First-principles data

SnGa$_3$Pt$_2$Li$_2$ [R3m, no. 160] / r²SCAN / energy of the top of the occupied d states: -2.46 eV
Nb$_2$O$_3$I$_4$ [C2, no. 5] / r²SCAN+rVV10 / mean atomic volume: 27.1 Å3/atom